Calculations on orthorhombic ordered In$_{0.2}$Ga$_{0.4}$Al$_{0.4}$As [Imm2, no. 44] with DFT (PBEsol) (remark: doubtful) yield a total (electronic + ionic) dielectric constant of 14.6.